First-principles data

r²SCAN gives a Ga atom (with a share of the trapped electrons; neighbours O at 1.88, 1.88 and 1.90 Å; nearest metal In at 2.68 Å; 1.61 Å from the defect) at an O vacancy holding one H (charge -1; as H on metal; the missing O was bonded to 1 In and 2 Ga; nearest metals Ga at 1.6 Å, In at 1.7 Å, Ga at 2.1 Å, In at 3.5 Å and In at 3.6 Å) in amorphous indium gallium zinc oxide with an atomic ratio of In:Ga:Zn = 4:1:1 (remark: a learned potential made the glass; it may ionize in a larger cell; metals trap two of the electrons, and in HSE06 such forms are almost never as stable as charge +1) a number of s electrons gained within the atom's sphere on introducing the defect of 0.08.